Computed values

## MoO(H2O)(NH) on Mo/N-terminated β-Mo2N(001)
r²SCAN+rVV10//rev-vdW-DF2 results
remark: the same calculation in rev-vdW-DF2 missed its lab check
ΔEf [Mo(s), NH3(g), H2O(g), H2(g) reference]: -2.33 eV

## beta-trisilicon tetranitride, Pd incorporated on the Si sublattice, N↑ − N↓ equivalent to 3 μB at q = -1 and 2 μB at q = -2
hybrid DFT (HSE06) results
remark: the spin is unsure; such values missed their lab check
emission FWHM at 0 K for electron capture in charge state -1: 0.47 eV
PL FWHM (0 K, hole capture, initial charge -2): 0.48 eV

## Mo(CH2CHCH2)3* on Mo(110)
rev-vdW-DF2 results
shortest bond from adsorbate Mo to surface Mo: 2.45 angstrom
shortest C-Mo distance (adsorbate C, surface Mo): 2.20 angstrom
shortest H-Mo distance (adsorbate H, surface Mo): 2.02 angstrom
length of the longest C-H bond within the adsorbed species: 1.15 angstrom
length of the longest Mo-C bond within the adsorbed species: 2.40 angstrom
longest C–C bond in the adsorbed species: 1.51 angstrom

## carborundum [P63mc], Na_i at the (0001) quadruple Shockley-type stacking fault (4,4), 4H host, Zhdanov sequence running toward the Si-terminated surface, +1 charge state, energy zero at its ground-state bulk site on the polar SF's lower-energy side
r²SCAN (VASP) results
remark: not checked against measurements; uncertain by about 0.01 eV from the potential step across the fault
site energy at 0.0 Å from the fault center with 3 C and 3 Si neighbors: 0.125 eV
relative defect energy ΔE at a site neighbouring 4 C, 2.2 Å from the fault mid-plane on the anion-face side: 1.508 eV
relative energy of the site coordinated by 4 Si and 6 C atoms, 2.2 Å from the fault centre towards the cation-terminated face: 1.917 eV
relative energy of the site coordinated by 4 C, 2.8 Å from the fault centre towards the cation-terminated face: 1.538 eV
relative energy of the site coordinated by 4 Si and 6 C atoms, 2.8 Å from the fault centre towards the anion-terminated face: 1.887 eV
relative defect energy ΔE at a site neighbouring 4 C, 4.7 Å from the fault mid-plane on the anion-face side: 1.459 eV

## Si–Br bond cleavage by F⁻ in SiH(SiH3)2–Br (a cluster model of halogen-etched silicon) in aqueous solution, 3 additional explicit water molecules, 1 M etchant, associative mechanism
r²SCAN-D4/SMD//B3LYP-D4 results
remark: this method missed its lab check; the change with temperature is unreliable; rough, as its top isn't a saddle
lg(k/s⁻¹) per bond from Eyring theory at 80 °C and c(etchant) = 1 mol/L: 6.6

## low-cristobalite SiO2 (101) facet terminated by single silanols at 4.9/nm², C atom (in C6H17HfN2O; bonded to 3 H and N; 3.9 Å above the adsorbate-free surface's top heavy atom) of the adsorbed product of the step O-Hf(NEtMe)3* + H2O → O-Hf(NEtMe)2(OH)* + HNEtMe (earlier: Hf(NEtMe)4 binds at O-H and loses NEtMe as HNEtMe), surface concentration Γ = 0.61 nm⁻²
HSE06 ΔSCF on r²SCAN+rVV10 geometries results
remark: not checked against measurements; the product may have lower forms
C 1s binding energy shift vs. C bound to 3 H and N in gaseous TEMAH: -0.12 eV

## the Σ19 (331)[1-10] symmetric tilt grain boundary in bcc Ta
DFT (PBEsol) results
remark: the same calculation in r2SCAN missed its lab check; may depend on the cell's size
GB energy: 1.384 J/m^2

## gaseous MoCp(CO)2, name: dicarbonyl(cyclopentadienyl)molybdenum
PBE0-D3(BJ)//ωB97X-D3(BJ) results
electronic energy of the quartet relative to the doublet: 0.16 eV

## diamond cubic elemental silicon [Fd-3m], Al–Zn complex (Al_Si–Zn_Si), charge 0, spin 1/2, about Cs symmetry, nucleus: Zn with 3 Si at 2.32 to 2.39 Å and 1 Al at 2.88 Å, part of the defect, 2.39 Å from the atom with the most spin
r²SCAN on HSE06 geometries results
remark: the cell is far too small for this state
⁶⁷Zn electric quadrupole coupling e²qQ/h: 57.8 MHz
Voronoi atomic spin population ρ: 0.069 electrons

## Ir self-adatom on Ir(111) with 25 at.% Ta in the outermost layer
DFT (PBEsol) results
remark: not checked against measurements; the added element's arrangement is assumed
activation energy for adatom hopping along the easiest direction: 0.629 eV

## amorphous In-Ga oxide (In:Ga = 1:1), In atom (bonded to 5 O and 1 H; to 5 O without the defect; 1.99 Å from the defect) at an O vacancy holding one H (charge +1; as H on metal; the missing O was bonded to 3 In; nearest metals In at 2.0 Å, In at 2.2 Å, In at 2.5 Å, Ga at 3.4 Å and In at 3.4 Å)
LAK on r²SCAN geometries results
remark: such values missed their lab check, which had only other elements; a learned potential made the glass
¹¹⁵In quadrupolar coupling constant C_Q: -351 MHz

## Si0.5Ge0.5(100)-(2×1), with one H on each dimer atom, etch step (*Ge)2Si(OH)2 + H2O(g) → (*Ge)Si(OH)3 + *GeH (H2O breaking the Si-Ge back bond; once the site has reacted with 1 H2O), at the Si that starts bonded to O at 1.64, O at 1.65, Ge at 2.38 and Ge at 2.39 Å, whose 2.38 Å bond breaks, 1.22 nm² cell
HSE06-D3(BJ)//r²SCAN+rVV10 with a ωB97M-V cluster correction results
remark: r2SCAN+rVV10 missed its lab check on barriers; one random arrangement of the alloy
activation energy Ea with respect to the adsorbed reactant state: 1.15 eV
transition state energy ETS referenced to the free reactants: 0.71 eV
Ea,rev: 1.49 eV

## ruthenium monoaluminide [Pm-3m], He at a vacancy trap on the Ru sublattice
r²SCAN+rVV10 on rescaled r²SCAN geometries results
remark: not checked against measurements
log₁₀ cv for 50% He trapping at 100 °C (cv in vacancies per host atom): -42.5
log₁₀ cv for 50% He trapping at 400 °C (cv in vacancies per host atom): -23.5
log₁₀ cv for 50% He trapping at 800 °C (cv in vacancies per host atom): -14.8

## InGaZnO4 in a low-density amorphous state at 4.75 g/cm³, In atom (neighbours O at 2.11, 2.13, 2.16 and 2.31 Å; nearest metal Zn at 2.77 Å; 2.84 Å from the defect) with the most spin in its sphere at an O vacancy (charge +1; the missing O was bonded to 2 In, 1 Ga and 1 Zn; nearest metals Ga at 1.9 Å, Zn at 2.4 Å, In at 2.7 Å, In at 2.8 Å and Zn at 3.4 Å)
LAK on r²SCAN geometries results
remark: not checked against measurements; a learned potential made the glass; the isotropic part lacks core polarization; this form is never the stable one in HSE06
¹¹⁵In hyperfine tensor average (Axx + Ayy + Azz)/3: 2634 MHz
smallest-magnitude principal value of the ¹¹⁵In hyperfine tensor: 2550 MHz
principal hyperfine parameter Aii of ¹¹⁵In (second largest in magnitude): 2558 MHz
¹¹⁵In HFCC (largest-magnitude principal component): 2795 MHz

## gas-phase reaction SiH3(SMe) → SiH2 + MeSH
ωB97M(2)//PBE0-D3(BJ) results
remark: not checked against measurements
reaction enthalpy change, ΔH_rxn (298 K): 277.5 kJ/mol

## OH-terminated amorphous HfO2 (6.7 OH nm⁻²), reaction O-H* + MoO2Cl2 → O-MoO2Cl* + HCl, 1.19 nm² supercell
r²SCAN+rVV10 results
remark: one patch of a glass that a learned potential made
final-state (FS) bond length of the new Mo–O bond: 1.80 angstrom